formula & system & functional & remark & log10 of the equilibrium fractional coverage by the intact molecule, ignoring reactions (250 °C) \\
\hline
amorphous SiO$_2$ with 4.1×10¹⁴ OH/cm² & tetrakis(dimethylamido)titanium adsorbed on a full inhibitor layer of acetic acid (bound by AcOH + OH* → C2H3O2* + H2O; 3.4 per nm²), less one molecule per cell,, 1.45 nm² surface unit cell, gas-phase pressure of 10 Pa & transition-state theory on rev-vdW-DF2//r²SCAN+rVV10 & not checked against measurements; one patch of a glass that a learned potential made; the slab has a lower form; with estimated vibrations & -9.0 \\